At the DFT (r2SCAN) level, the (100) surface of BiRhS [P213] (ending in BiS over Rh) shows a filled surface states above valence top of 0.20 eV, an empty surface states below conduction bottom of 0.16 eV and a tensile surface stress averaged over directions of 0.0 N/m.